Simulation summary

Task: estimate the r2SCAN+rVV10 with HSE06 band edges result for the MAX-phase V2GaC(10-10)/cubic InAs(110) interface (remark: this method failed a lab check: a barrier's change between two metals on one substrate).
Answer: Schottky barrier to the conduction band -0.43 eV and Schottky barrier to the valence band 0.73 eV

Task: estimate the r2SCAN+rVV10 result for hexagonal LaGa2(0001) on top of trigonal Ti6O(0001).
Answer: work of separation 3.40 J m-2, minimum interfacial distance 2.61 Å and work function of LaGa2 minus that of Ti6O -0.45 eV

Task: estimate the dielectric-dependent PBE0 result for the 4H-SiC–a-Ti0.9Si0.1O2 interface (remark: a learned potential made the glass).
Answer: calculated band gap of the dielectric 5.001 eV

Q: What does r2SCAN with HSE06 band edges give for V on 3C-SiC(001) (remark: this method failed its lab check)?
A: The Schottky barrier to the conduction band is 0.00 eV and the Schottky barrier to the valence band is 2.22 eV.

Task: estimate the r2SCAN+rVV10 with HSE06 band edges result for R-3m Sr2NBr(0001) on F-43m CdTe(110).
Answer: hole barrier from Sr2NBr into CdTe -0.10 eV and electron barrier from CdTe into Sr2NBr 1.49 eV

Q: What does r2SCAN+rVV10 give for B3 BeTe(110) on top of orthorhombic PrScO3(100)?
A: The work of separation is 1.74 J m-2, the minimum interfacial distance is 1.54 Å and the interface dipole Δ is 1.39 eV.

Q: What does r2SCAN+rVV10 give for cubic Co2MnSi(111) on top of hexagonal Ru(0001)?
A: The work of separation is 4.65 J m-2, the minimum interfacial distance is 2.21 Å and the work function of Co2MnSi minus that of Ru is 0.22 eV.

Q: What does r2SCAN with HSE06 band edges give for the IrO2/CdTe(110) contact (remark: this method failed a lab check: a barrier's change between two contacts on one III–V crystal; this method failed a lab check: a barrier's change between two nitrides or other such compounds on Si or Ge)?
A: The Schottky barrier to the conduction band is 0.61 eV and the Schottky barrier to the valence band is 0.63 eV.

Q: What does DFT-r2SCAN give for a Lu3Au electrode on a-HfO2 (remark: a learned potential made the glass)?
A: The metal work function after separation from the dielectric is 3.174 eV and the ideal work of separation with unrelaxed surfaces is 3.842 J m-2.

Task: estimate the r2SCAN+rVV10 result for hexagonal Li3P(10-11) on top of tetragonal Sr4P2O(110).
Answer: work of separation 1.26 J m-2, minimum interfacial distance 2.02 Å and interface dipole Δ 0.86 eV

Task: estimate the dielectric-dependent PBE0 result for the single-layer WSe2–a-AlO1.09N0.27 interface (remark: a learned potential made the glass; this method failed its lab check).
Answer: calculated band gap of the dielectric 5.926 eV

Task: estimate the HSE06 with r2SCAN's spin-orbit shift result for a vertical PtSSe/MoSe2 heterostructure of monolayers.
Answer: calculated energy gap of MoSe2 1.795 eV and calculated energy gap of PtSSe 2.111 eV

Q: What does r2SCAN+rVV10 give for hexagonal Re(0001) on top of rhombohedral GeTe(11-20)?
A: The minimum interfacial distance is 2.45 Å and the interface dipole Δ is 0.45 eV.

Q: What does r2SCAN+rVV10 give for hexagonal Mo2GaC(0001) on top of cubic ZrB12(111)?
A: The work of separation is 6.86 J m-2, the minimum interfacial distance is 2.36 Å and the work function of Mo2GaC minus that of ZrB12 is -1.31 eV.

Q: What does dielectric-dependent PBE0 give for amorphous Ge0.8Mg0.2O1.8 on GaN (remark: a learned potential made the glass)?
A: The calculated band gap of the dielectric is 6.086 eV.

Task: estimate the r2SCAN+rVV10 result for orthorhombic LaYO3(100) on top of hexagonal WC(10-10) (remark: an idealized interface; this method failed its lab check).
Answer: static (relaxed-ion) inverse interfacial capacitance 0.8 m²/F and relaxed-ion equivalent oxide thickness change ΔEOT 0.3 Å

Task: estimate the r2SCAN+rVV10 result for the interface between Pd(001) and LiF(001) (rock salt type).
Answer: interlayer distance at the interface 2.73 Å

Q: What does dielectric-dependent PBE0 give for the GaN–a-Si0.5Ti0.5O1.22N0.52 interface (remark: a learned potential made the glass)?
A: The calculated band gap of the dielectric is 4.575 eV.

Q: What does HSE06+SOC give for Al0.6875Ga0.3125N/AlN on AlN(0001) (remark: this method failed a lab check: barrier for holes)?
A: The hole barrier from Al0.6875Ga0.3125N into AlN is 0.279 eV.

Q: What does DFT-r2SCAN give for the Ru/BAs(110) contact?
A: The interfacial energy is 1.45 J m-2.

Task: estimate the HSE06+SOC result for AlxGa1−xN (x = 0.5625)/AlxGa1−xN (x = 0.4375), (0001) orientation, at the in-plane lattice constant of Al0.4375Ga0.5625N.
Answer: electron barrier from Al0.5625Ga0.4375N into Al0.4375Ga0.5625N -0.172 eV, calculated energy gap of Al0.5625Ga0.4375N 4.419 eV and calculated energy gap of Al0.4375Ga0.5625N 4.179 eV

Q: What does DFT-r2SCAN give for C54-TiSi2(311)//Si(111) interface, Pt on Ti site (sheet concentration of 0.43×10¹⁴ atoms/cm²) (remark: another sort of site lies lower; the contact is strongly strained; an idealized interface; this method failed its lab check)?
A: The interface segregation energy relative to bulk C54-TiSi2 is -1.48 eV.

Q: What does r2SCAN+rVV10 give for monoclinic La2Si2O7(001) on top of hexagonal Ru(10-10) (remark: this method missed its lab check)?
A: The out-of-plane high-frequency dielectric constant of the film is 3.27.

Task: estimate the r2SCAN+rVV10 with HSE06 band edges result for cubic GaSb(100) grown on orthorhombic Rh2S3(100).
Answer: hole barrier from GaSb into Rh2S3 0.54 eV and electron barrier from Rh2S3 into GaSb 0.01 eV

Q: What does r2SCAN+rVV10 give for I41/amd Sn(110) on Im-3m Fe(110)?
A: The work of separation is 2.58 J m-2, the minimum interfacial distance is 2.58 Å and the work function of Sn minus that of Fe is -0.50 eV.

Q: What does r2SCAN+rVV10 with HSE06 band edges give for tetragonal Dy2O2Te(101) grown on TiO2(110) (P4_2/mnm) (remark: 4f levels left out)?
A: The hole barrier from Dy2O2Te into TiO2 is 3.04 eV and the electron barrier from TiO2 into Dy2O2Te is 1.33 eV.

Q: What does r2SCAN+rVV10 give for chalcopyrite AgAlTe2(101) on top of orthorhombic InBr(110)?
A: The work of separation is 0.52 J m-2, the minimum interfacial distance is 2.38 Å and the interface dipole Δ is 0.30 eV.

Task: estimate the r2SCAN+rVV10 result for hexagonal InN(0001)A on top of rhombohedral InSe(0001).
Answer: work of separation 0.67 J m-2 and minimum interfacial distance 1.93 Å

Q: What does a dielectric-dependent hybrid+SOC give for SrxPb1−xTiO3 (x = 0.5)/KNbO3, (001) orientation, at the in-plane lattice constant of Sr0.5Pb0.5TiO3 (remark: this method failed a lab check: barrier for electrons)?
A: The electron barrier from Sr0.5Pb0.5TiO3 into KNbO3 is -0.616 eV.

Task: estimate the r2SCAN+rVV10 result for Pnma TiB(101) on Pmc21 AlGaN2(010) [wurtzite (10-10)].
Answer: minimum interfacial distance 2.09 Å and interface dipole Δ 0.08 eV

Q: What does r2SCAN+rVV10 with HSE06 band edges give for hexagonal BN(0001) grown on α-CaF2(111)?
A: The hole barrier from BN into CaF2 is 2.73 eV and the electron barrier from CaF2 into BN is -1.24 eV.

Task: estimate the r2SCAN+rVV10 with HSE06 band edges result for hexagonal Si3N4(0001) grown on rhombohedral SrUO4(01-12).
Answer: hole barrier from Si3N4 into SrUO4 2.04 eV and electron barrier from SrUO4 into Si3N4 4.47 eV